Computed values

formula  symmetry  case  theory  remark  result
arsenic triselenide  C2/m, monoclinic  K-for-As substitution (K_As), 4i site, CN = 3 (Se), d_avg = 2.47 Å, each μ equal to that of the pure element  r2SCAN+rVV10 with HSE06 band edges  not checked against measurements  defect formation energy with E_F halfway between the VBM and CBM -1.67 eV; stable charge state q at midgap E_F -2 e
Ga7AlAs8  F-43m, cubic  B-for-Al substitution (B_Al), ordered structure, atoms exchanged with the bulk elements  hybrid DFT (HSE06)  not checked against measurements  defect formation energy with E_F halfway between the VBM and CBM 2.00 eV; stable charge state q at midgap E_F 0.00 e; defect formation energy ΔH_D,q (q = 0, E_F = E_V) 2.00 eV
Al4Sb3As  P-43m, cubic  Si interstitial defect (Si_i), ordered structure, atoms exchanged with the bulk elements  rev-vdW-DF2 with HSE06 band edges  a lower state may be missing; not checked against measurements  defect formation energy with E_F halfway between the VBM and CBM 2.20 eV; stable charge state q at midgap E_F 2 e
wurtzite cadmium sulfide  -  Er-for-Cd substitution (Er_Cd), each chemical potential set to the energy per atom of the pure element  r2SCAN+rVV10 with HSE06 band edges  the guest's 4f shell is frozen; not checked against measurements  defect formation energy with E_F halfway between the VBM and CBM -3.33 eV; stable charge state q at midgap E_F 1 e
HZO  Cmmm, orthorhombic  Ce-for-Hf substitution (Ce_Hf), each chemical potential set to the energy per atom of the pure element  r2SCAN with HSE06 band edges  not checked against measurements  defect formation energy with E_F halfway between the VBM and CBM 0.98 eV; stable charge state q at midgap E_F 0.00 e
orthorhombic antimony selenide  Pnma, orthorhombic  N interstitial defect (N_i), each chemical potential set to the energy per atom of the pure element  r2SCAN+rVV10 with HSE06 band edges  a lower state may be missing; not checked against measurements  defect formation energy with E_F halfway between the VBM and CBM 1.93 eV; stable charge state q at midgap E_F -1 e
MgZn7Se8  F-43m, cubic  Ga-for-Zn substitution (Ga_Zn), ordered alloy, site 24g, 4 × Se at ⟨d⟩ = 2.46 Å, μ_i = μ_i(elemental) for every species  r2SCAN with HSE06 band edges  not checked against measurements  defect formation energy with E_F halfway between the VBM and CBM 0.36 eV; stable charge state q at midgap E_F 1 e
normal spinel magnesium aluminate  -  Si interstitial defect (Si_i), each chemical potential set to the energy per atom of the pure element  hybrid DFT (HSE06)  a lower state may be missing; the guest may have taken a host atom's site; not checked against measurements  defect formation energy with E_F halfway between the VBM and CBM 4.30 eV; stable charge state q at midgap E_F 4 e; defect formation energy ΔH_D,q (q = +4, E_F = E_V) -10.07 eV